DFT results

Formula	Symmetry	Functional	E$_{g}$ (r2SCAN starting point of G0W0) [eV]
Ta$_{4}$Sr$_{5}$O$_{15}$	P$\bar{3}$m1	derived from DFT (r2SCAN)	3.63
Bi$_{4}$Sr$_{8}$O$_{17}$	Cm	derived from DFT (r2SCAN)	1.35